Simulation summary

| crystal | theory | valence offset (film less substrate) [eV] | conduction offset (film less substrate) [eV] |
|---|---|---|---|
| tetragonal Sr3SiO5(110) on top of orthorhombic Zn2PN3(100) | r2SCAN+rVV10 with HSE06 band edges | -0.83 | 0.57 |